DFT results

- polar orthorhombic (Pca21) HfO2 with Tb on 6.25% of the cation sites and compensating vacancies on 1.56% of the O sites, stress-free, one quasi-random Hf30Tb2O63 cell, uniform polarization reversal through the tetragonal structure: r2SCAN+rVV10 (remark: not checked against measurements; the tetragonal structure is distorted) ferroelectric switching barrier 68.7 meV per formula unit, reaction energy of polarization switching, E_final − E_initial, without dopant rearrangement 21.5 meV per formula unit, spontaneous polarisation along c, taken as half the switched charge 49.2 μC/cm2